Calculated properties

r²SCAN+rVV10 gives HfCl4 adsorbed on a full inhibitor layer of trimethoxy(propyl)silane (bound by Si(nPr)(OMe)3 → SiC6H15O3* + ½ H2; 1.9 per nm²), less one molecule per cell, on bare Ru(0001) (1.57 nm² cell) a nearest-neighbor distance from the molecule's Cl to surface Ru of 2.48 Å, a nearest-neighbor distance from the molecule's Hf to surface Ru of 2.54 Å, a Hf height of the precursor above the pristine layer's top heavy atom of -3.0 Å and a Bader charge of the adsorbate of -0.54 e.